First-principles data

At the PBEsol level, ScTaP2 (space group P-3m1) ((0001) in-plane biaxial strain of +3%, no out-of-plane cell relaxation) shows a D(E) averaged from about 0.2 eV below to about 0.2 eV above EF of 0.343 states/eV per atom, a strain energy of 26.76 meV per atom and a mean biaxial stress (tension positive) of 8.085 GPa.
According to LDA, WPtS2Se2 (space group C2/m) has a D(E) averaged from about 0.2 eV below to about 0.2 eV above EF of 0.482 states/eV per atom.